Computed values

Within RPBE, one adsorbed iron atom at a step with a triangular microfacet (B type) on the (111) surface of platinum (remark: the same calculation in r2SCAN+rVV10 missed its lab check on metal adatoms; the program warned about an electronic state) is found to have an adsorption energy at the step's foot, from the free atom (negative if bound) of -4.365 eV.